Computed values

Formula  Space group  Functional  Result
HfGeTe  No. 129  HSE06, intrinsic part, bands filled at 300 K  spin Hall conductivity in HSE06 -245 ħ/e S/cm; spin Hall conductivity in HSE06 with the spin along its own flow 53 ħ/e S/cm
Mg₂HgSe₃  No. 156  r2SCAN meta-GGA  density 4.92 g/cm³; energy above competing phases 16 meV/atom; cohesive energy 2.96 eV/atom